Crystal & Space group & Functional & Energy of formation [eV per atom] \\
\hline
YIrSi$_{3}$ & I4mm & DFT-r2SCAN & -0.83 \\
RbNi$_{2}$As$_{4}$ & I4/mmm & r²SCAN+rVV10 & -0.28 \\